Computed values

## HfIrCu (Cmcm), +1.6% biaxial strain in the (010) plane
PET-OMat-S (machine-learned potential) results
lowest optical phonon at the zone centre (negative if imaginary): 82.51 cm⁻¹

## orthorhombic AgGeLaMgSi (C222_1)
SevenNet-0 (machine-learned potential) results
transverse speed of sound in a polycrystal: 2.115 km/s
elastic Debye temperature: 256.0 K

## tetragonal GaIn5S8 (I-4), +1% uniaxial strain along [110]
PET-OMAD-S (machine-learned potential) results
lowest optical phonon at the zone centre (negative if imaginary): 32.96 cm⁻¹

## rhombohedral lanthanum aluminium oxide, -4.5% biaxial strain in the (0001) plane
r²SCAN results
remark: without LO-TO splitting
highest zone-center phonon: 780 cm-1

## monoclinic CN2Ti3 (Cm)
PET-OMAD-S (machine-learned potential) results
remark: without LO-TO splitting
highest zone-center phonon: 634 cm-1

## monoclinic Ag2La2S5SeSr2 (Cm)
PBEsol results
formation energy: -1.63 eV/atom

## monoclinic Pb3S5SeSn3 (Cm), -1.5% biaxial strain in the (100) plane
r²SCAN results
volume: 26.9 Å³/atom

## orthorhombic AlBGa2P4 (Amm2)
PBEsol results
remark: doubtful
static dielectric constant: 12.2

## monoclinic HgS2Se2Zn3 (C2)
r2SCAN+D3(BJ) results
formation energy: -0.75 eV/atom

## tetragonal AlInN4Y2 (I-4)
r²SCAN results
computed band gap: 2.27 eV

## Ta (Im-3m), -1.5% biaxial strain in the (111) plane, other dimensions held
r²SCAN results
resistivity times mean free path, ρλ (in the basal plane): 4.221 10⁻¹⁶ Ω m²
resistivity times mean free path, ρλ (along c): 4.179 10⁻¹⁶ Ω m²
energy relative to the unstrained cell: 11.58 meV/atom
mean in-plane stress, positive in tension: -7.149 GPa

## MgYAgAu (I4/mmm)
LDA results
transverse speed of sound in a polycrystal: 2.005 km/s
elastic Debye temperature: 249.6 K

## triclinic Ag3CuSe6Si2 (P1), at 1.5 GPa
HSE06 results
computed smallest direct gap: 1.851 eV

## trigonal BaF6V2 (P-31m)
r2SCAN+D3(BJ)-ATM results
remark: not the ground state
largest spin moment on one atom: 2.434 μB

## cubic FeHfIrZn (F-43m)
PBEsol results
density of states within about 0.2 eV of the Fermi level: 1.098 states/eV per atom
mean Fermi velocity: 2.078 10⁵ m/s
spin polarisation near the Fermi level: -73.69 %
largest spin moment on one atom: 0.839 μB

## KAgC2 (P4/mmm)
r²SCAN results
formation energy: 0.25 eV/atom